Calculations on a neutral vacant Tl site (Vac_Tl) in NaLa2TlTe4 (P2/m, #10) (32-atom host supercell, chemical potentials taken from the elemental phases) with r2SCAN+SOC (remark: doubtful: it includes the strain energy of another functional's geometry) yield a formation energy E_f of 1.43 eV. With GAM, we obtain for a neutral Ga vacancy (site 2 of 8) in Ga8P7As (P1) (32-atom cell, from the pure elements) (remark: doubtful: it includes the strain energy of another functional's geometry) a formation energy E_f of 4.33 eV.